compound	space group	theory	calculated band-gap energy [eV]
tetragonal Na₆CdO₄	P4₂/nmc	G0W0 with spin-orbit coupling	3.6